First-principles data

DFT (r2SCAN) gives CuLa2Ge6(100) surface [Amm2, No. 38] (CuGe4-terminated, with La2Ge2 beneath) an E_vac − EF of 4.9 eV.
DFT (r2SCAN) predicts that ZnPdGd(11-21) surface [P-62m, No. 189] (PdZn-terminated, with Gd beneath) has an E_vac − EF of 3.7 eV.
DFT (r2SCAN) predicts that Al2Pt3Sr(0001) surface [P6/mmm, No. 191] (terminated by 3 Pt, with SrAl2 beneath) has an E_vac − EF of 4.9 eV.
DFT (r2SCAN) predicts that BiEu2S4(100) surface [Pnma, No. 62] (Eu-terminated, with S beneath) has an E_vac − EF of 4.3 eV.
r2SCAN+rVV10 gives Bi4Pt3La3(100) surface [I-43d, No. 220] (terminated by La (out of LaPt), with 2 Bi beneath) an E_vac − EF of 3.6 eV.
DFT (r2SCAN) gives Al4CuPd3(10-11) surface [R3, No. 146] (PdAl-terminated, with PdAl and PdAl beneath) an E_vac − EF of 4.3 eV.
DFT (r2SCAN) predicts that Ir6Sr4O19(110) surface [I23, No. 197] (terminated by Sr0.5O2 (out of SrO2), with Ir beneath) has an E_vac − EF of 4.9 eV.
DFT (r2SCAN) predicts that Pt3Ge(110) surface [I4/mcm, No. 140] (Pt2Ge2-terminated, with Pt beneath) has an E_vac − EF of 4.7 eV.
DFT (r2SCAN) gives SnZnCa(10-12) surface [P63mc, No. 186] (Zn-terminated, with Sn and 2 Ca beneath) an E_vac − EF of 3.6 eV.
DFT (r2SCAN) gives CsCl-type WTa(111) surface (terminated by a half layer of W, with Ta beneath) an E_vac − EF of 4.1 eV.
DFT (r2SCAN) gives Sc4AsS3(001) surface [I4/mmm, No. 139] (Sc2S2-terminated, with Sc2AsS beneath) an E_vac − EF of 2.6 eV.
DFT (r2SCAN) gives Al20V2U(110) surface [Fd-3m, No. 227] (terminated by 2 Al, with VAl beneath) an E_vac − EF of 4.1 eV.
DFT (r2SCAN) gives Nb6O(110) surface [C2/m, No. 12] (terminated by a half layer of Nb, with Nb and Nb beneath) an E_vac − EF of 3.7 eV.
DFT (r2SCAN) gives the (100) surface of MoCoB [Pnma] (ending in Mo over Mo) an E_vac − EF of 4.5 eV.
DFT (r2SCAN) gives Al5Ag2Sr(011) surface [Immm, No. 71] (Sr-terminated, with Al beneath) an E_vac − EF of 2.3 eV.
DFT (r2SCAN) gives the (10-11) surface of skutterudite Co2Ge3S3 [R-3] (ending in GeS2 over Ge) an E_vac − EF of 4.7 eV.
DFT (r2SCAN) gives the (100) surface of TiCuB [Cmcm] (ending in TiCuB over TiCuB) an E_vac − EF of 4.2 eV.
DFT (r2SCAN) predicts that the (10-11) surface of Zr2SbP [P63/mmc] (ending in Sb over Zr and P) has an E_vac − EF of 4.3 eV.
DFT (r2SCAN) gives Fe2Mo Laves phase(10-11) surface [P63/mmc, No. 194] (terminated by 2 Fe, with Fe beneath) an E_vac − EF of 4.2 eV.
DFT (r2SCAN) predicts that the (0001) surface of Ti2ZnN [P63/mmc] (ending in Zn over Ti) has an E_vac − EF of 4.5 eV.
DFT (r2SCAN) predicts that CaCu5-type Cu5Y(10-11) surface (YCu2-terminated, with Cu beneath) has an E_vac − EF of 3.3 eV.
DFT (r2SCAN) predicts that the (10-10) surface of Ti3Fe2Ga3 [P-62m] (ending in Ga over Fe) has an E_vac − EF of 4.6 eV.
DFT (r2SCAN) gives the (100) surface of ZrRuRhAl [F-43m] (ending in half a plane of RuRh over ZrAl) an E_vac − EF of 3.6 eV.
DFT (r2SCAN) predicts that the (110) surface of Na4Si23 [Pm-3n] (ending in 2 Si over 2 Si and Si) has an E_vac − EF of 4.0 eV.
DFT (r2SCAN) gives GaSr2Si3(111) surface [Pmm2, No. 25] (terminated by 2 Si, with 2 Sr beneath) an E_vac − EF of 3.5 eV.
DFT (r2SCAN) gives Ag2Eu3(110) surface [P4/mbm, No. 127] (Eu-terminated, with Ag beneath) an E_vac − EF of 2.8 eV.
DFT (r2SCAN) predicts that Pb3Eu5(110) surface [I4/mcm, No. 140] (terminated by a half layer of Eu2Pb2, with 2 Eu beneath) has an E_vac − EF of 3.5 eV.
DFT (r2SCAN) gives the (001) surface of Ti2Mo2C3 [C2/m] (ending in Mo over C) an E_vac − EF of 3.8 eV.
DFT (r2SCAN) gives sigma-phase AlTa2(110) surface (terminated by Al (out of TaAl2), with Ta6Al2 beneath) an E_vac − EF of 4.4 eV.
DFT (r2SCAN) predicts that FeMn2Si(110) surface [F-43m, No. 216] (FeMn2Si-terminated, with FeMn2Si beneath) has an E_vac − EF of 4.7 eV.
DFT (r2SCAN) gives the (001) surface of Zr4GaN2 [Cmcm] (ending in ZrGa over Zr) an E_vac − EF of 3.9 eV.
DFT (r2SCAN) predicts that the (100) surface of Y5Mg4Al [P4/mmm] (ending in Mg4Al over 5 Y) has an E_vac − EF of 3.6 eV.